{"formula": "Ag4Se", "sg": "P-1, No. 2", "xc": "r2SCAN+rVV10", "magnetization M [Bohr magnetons per atom]": 0.00}
{"formula": "Ca2SnS4", "sg": "Cm", "xc": "DFT (r2SCAN)", "r2SCAN high-frequency relative permittivity": 7.01}
{"formula": "Ag2CuAsS4", "sg": "I-42m, No. 121", "xc": "AFQMC on cohesion (against r2SCAN)", "AFQMC correction to the cohesive energy [eV atom⁻¹]": 0.02}
{"formula": "AcS2", "sg": "P21/c, No. 14", "xc": "GW (G₀W₀@r2SCAN)", "calculated energy band gap [eV]": 2.06}